Calculated properties

At the r²SCAN+rVV10 level, zinc-blende ZnO doped with 8.33% Li on the cation sublattice and compensated by 4.17% vacancies on the O sublattice (stress-free, one quasi-random Zn44Li4O46 cell) shows an average QTAIM atomic charge of Zn of 1.27 e, an average QTAIM atomic charge of Li of 0.89 e and an average QTAIM atomic charge of O of -1.29 e.

According to r²SCAN+rVV10, wurtzite ZnO with Cd on 8.33% of the cation sites ((0001) film at +3% biaxial strain, one quasi-random Zn44Cd4O48 cell) has an average QTAIM atomic charge of Zn of 1.29 e, an average QTAIM atomic charge of Cd of 1.22 e and an average QTAIM atomic charge of O of -1.28 e.